crystal, system, functional, remark, nuclear quadrupole coupling constant C_Q of ¹⁷O [MHz]
low-density a-InGaZnO₄ (ρ = 5.24 g/cm³), "O atom (bonded to 3 In and 1 Zn; 2.97 Å from the defect) at an O vacancy holding one H (charge -1; as H on metal; the missing O was bonded to 1 In, 1 Ga and 1 Zn; nearest metals In at 1.5 Å, Ga at 1.7 Å, Zn at 1.9 Å, Zn at 3.4 Å and Zn at 3.4 Å)", LAK on r²SCAN geometries, "such values missed their lab check; a learned potential made the glass; metals trap two of the electrons, and in HSE06 such forms are almost never as stable as charge +1", 2.24